DFT results

crystal; case; functional; remark; result
a-InGaO (In:Ga = 1:1); O atom (neighbours Ga at 1.88 Å (which has 5 O), Ga at 2.05 Å (5 O), In at 2.10 Å (5 O), In at 2.37 Å (6 O)), defect-free, quenched sample 3; r²SCAN; "not checked against measurements; a learned potential made the glass"; initial-state O 1s binding-energy shift (relative to its element's mean in the defect-free film) 0.09 eV
InGaZnO4 in a low-density amorphous state at 4.75 g/cm³; "O atom (bonded to 1 In, 1 Ga and 1 Zn; 3.62 Å from the defect) at interstitial H (charge -1; as H on metal; nearest metals In at 1.8 Å, Ga at 3.0 Å, Ga at 3.0 Å, In at 3.0 Å and Zn at 3.1 Å)"; r²SCAN; "not checked against measurements; a learned potential made the glass; usually not the lowest form at this charge; without the cell's charged background, about 0.2 eV higher per unit of positive charge; with the core hole its sign may differ"; "initial-state O 1s binding-energy shift (relative to its element's mean in the defect-free film) -0.53 eV; initial-state O 1s binding-energy shift (relative to the same atom without the defect) -0.20 eV"
a-GaZnO (Ga:Zn = 5:1); "O atom (neighbours Ga at 1.84 Å (which has 4 O), Ga at 1.91 Å (3 O), Ga at 1.96 Å (5 O); 3.35 Å from the defect) at an O vacancy holding one H (charge -1; as H on metal; the missing O was bonded to 3 Ga; nearest metals Ga at 1.6 Å, Ga at 1.8 Å, Ga at 2.1 Å, Ga at 3.4 Å and Ga at 3.4 Å)"; r²SCAN; "not checked against measurements; a learned potential made the glass; metals trap two of the electrons, and in HSE06 such forms are almost never as stable as charge +1; without the cell's charged background, about 0.2 eV higher per unit of positive charge; with the core hole its sign may differ"; "initial-state O 1s binding-energy shift (relative to its element's mean in the defect-free film) -0.09 eV; initial-state O 1s binding-energy shift (relative to the same atom without the defect) -0.71 eV"
amorphous 1:3:6 indium-gallium-zinc oxide; "O atom (bonded to 2 In and 2 Zn; 2.95 Å from the defect) at interstitial H (charge -1; as H on metal; nearest metals Zn at 1.7 Å, Zn at 1.7 Å, Ga at 2.6 Å, Zn at 2.7 Å and Ga at 3.0 Å)"; r²SCAN; "not checked against measurements; a learned potential made the glass; usually not the lowest form at this charge; without the cell's charged background, about 0.2 eV higher per unit of positive charge; with the core hole its sign may differ"; "initial-state O 1s binding-energy shift (relative to its element's mean in the defect-free film) -0.15 eV; initial-state O 1s binding-energy shift (relative to the same atom without the defect) 0.09 eV"